First-principles data

At the r²SCAN level, diffusion of the pair of substitutional Al and a vacancy on Ta sites along the (10-13) twin boundary in WC-type TaN (remark: not checked against measurements; not relaxed in its magnetic state) shows an energy of the defect at the boundary minus that of the same defect in bulk TaN of -2.85 eV.